Formula  Symmetry  Method  Result
AgCuPuO5  C2/c  r2SCAN+U  silver 4d occupation number per atom 9.7; Ag 4d-band center vs. VBM (occupied states) -2.25 eV; copper 3d occupation number per atom 9.2; Cu 3d-band center vs. VBM (occupied states) -3.97 eV; plutonium 6d occupation number per atom 1.6; Pu 6d-band center vs. VBM (occupied states) -4.43 eV
Hg2Ni2OF6  Fd-3m  r2SCAN+U  fluorine 2p occupation number per atom 5.7; F 2p-band center vs. VBM (occupied states) -3.67 eV
Y4Co3Ge8  Pmm2  r²SCAN  germanium 4p occupation number per atom 2.9; band center ε_4p − EF of occupied Ge states -3.30 eV
CuInZrSeS2  Cmcm  r²SCAN  selenium 4p occupation number per atom 4.7; Se 4p-band center vs. VBM (occupied states) -3.42 eV; sulfur 3p occupation number per atom 4.7; S 3p-band center vs. VBM (occupied states) -3.48 eV
AgTeO4  P-1  r²SCAN  silver 4d occupation number per atom 9.4; Ag 4d-band center vs. VBM (occupied states) -2.77 eV; tellurium 5s occupation number per atom 0.7; Te 5s-band center vs. VBM (occupied states) -10.39 eV; tellurium 5p occupation number per atom 1.3; Te 5p-band center vs. VBM (occupied states) -6.34 eV
CaMgIn  P4/nmm  r²SCAN  indium 5s occupation number per atom 1.6; band center ε_5s − EF of occupied In states -5.37 eV; indium 5p occupation number per atom 3.6; band center ε_5p − EF of occupied In states -1.47 eV
BaLa4Ti4O15  P-3c1  r²SCAN  titanium 3d occupation number per atom 2.0; Ti 3d-band center vs. VBM (occupied states) -2.88 eV; oxygen 2p occupation number per atom 4.9; O 2p-band center vs. VBM (occupied states) -1.92 eV
C14H14O7Zn  P21  r2SCAN+rVV10  oxygen 2p occupation number per atom 4.8; O 2p-band center vs. VBM (occupied states) -4.58 eV
Ra3Sc4O9  R-3m  r²SCAN  scandium 3d occupation number per atom 1.3; Sc 3d-band center vs. VBM (occupied states) -2.07 eV; oxygen 2p occupation number per atom 5.1; O 2p-band center vs. VBM (occupied states) -1.51 eV
Fr2Rb5O2Br3  I4/mmm  r2SCAN+rVV10  rubidium 4p occupation number per atom 6.0; Rb 4p-band center vs. VBM (occupied states) -11.59 eV; oxygen 2p occupation number per atom 5.5; O 2p-band center vs. VBM (occupied states) -0.53 eV; bromine 4p occupation number per atom 5.7; Br 4p-band center vs. VBM (occupied states) -3.96 eV
C8H8N2O2  P-1  r2SCAN+rVV10  carbon 2p occupation number per atom 2.8; C 2p-band center vs. VBM (occupied states) -4.77 eV; hydrogen 1s occupation number per atom 0.7; H 1s-band center vs. VBM (occupied states) -5.49 eV; oxygen 2p occupation number per atom 4.4; O 2p-band center vs. VBM (occupied states) -3.50 eV
GaNb(PO4)2(SO4)  Cc  r²SCAN  gallium 4s occupation number per atom 0.5; Ga 4s-band center vs. VBM (occupied states) -8.33 eV; gallium 4p occupation number per atom 0.8; Ga 4p-band center vs. VBM (occupied states) -5.95 eV; niobium 4d occupation number per atom 2.5; Nb 4d-band center vs. VBM (occupied states) -4.86 eV